{"compound": "tetragonal P42/nmc HfO2 with Al and Nb substituting 6.25% and 6.25% of the cations, respectively", "system": "stress-free, Hf28Al2Nb2O64 SQS supercell, one configuration", "method": "PBEsol", "remark": "not checked against measurements; the tetragonal cell is distorted, and is tetragonal only on average", "calculated bandgap energy (counting any defect levels) [eV]": 3.2}
{"compound": "wurtzite-structure AlN containing 16.7 at.% zinc and 16.7 at.% hafnium relative to total cations", "system": "(0001) film, 0% biaxial strain, one Al32Zn8Hf8N48 SQS", "method": "HSE06 on r2SCAN+rVV10 geometries", "remark": "this method missed its lab check", "calculated bandgap energy (counting any defect levels) [eV]": 3.2}
{"compound": "wurtzite-structure AlN containing 8.33 at.% zinc and 4.17 at.% tantalum relative to total cations", "system": "σ = 0, Al42Zn4Ta2N48 SQS (one configuration), homogeneous P reversal, wurtzite → h-BN-like → inverted wurtzite", "method": "HSE06 on r2SCAN+rVV10 geometries", "calculated bandgap energy (at the transition state) [eV]": 2.9}
{"compound": "(110) 180° domain wall in orthorhombic Pca21 ZrO2", "system": "with the tetragonal pattern kept and the polar layers shifted by half a cell", "method": "r2SCAN+rVV10", "remark": "not checked against measurements", "calculated bandgap energy (of a single domain, on the supercell's k-mesh) [eV]": 4.4, "calculated bandgap energy (with the walls, on the supercell's k-mesh) [eV]": 4.4, "valence band edge relative to the single-domain value [eV]": 0.03, "ΔE_CBM (vs. single domain) [eV]": 0.02}
{"compound": "t-phase ZrO2 (P42/nmc) doped with 3.12% Nb (cation-site basis) and 1.56% N (anion-site basis)", "system": "stress-free, Zr31NbO63N SQS supercell, one configuration", "method": "HSE06 on r2SCAN+rVV10 geometries", "remark": "not checked against measurements", "calculated bandgap energy (counting any defect levels) [eV]": 4.8}
{"compound": "antiparallel bilayer of WSi2N4 in AbBcBbA CbBaBbC stacking", "system": "bottom-up stacking notation, uppercase anions", "method": "HSE06 on r2SCAN+rVV10 geometries", "remark": "not checked against measurements", "calculated bandgap energy [eV]": 2.7}
{"compound": "rock salt Al0.67Sc0.33N with compensating vacancies on 2.08% of the cation sites and compensating vacancies on 2.08% of the N sites", "system": "stress-free, Al31Sc16N47 SQS supercell, one configuration", "method": "PBEsol", "remark": "the same calculation in HSE06 missed its lab check", "calculated bandgap energy (counting any defect levels) [eV]": 1.4}
{"compound": "sphalerite-type AlN with Gd occupying 33.3% of the cation sublattice", "system": "stress-free, Al32Gd16N48 SQS supercell, one configuration", "method": "HSE06 on r2SCAN+rVV10 geometries", "remark": "this method missed its lab check; 4f levels left out", "calculated bandgap energy (counting any defect levels) [eV]": 3.6}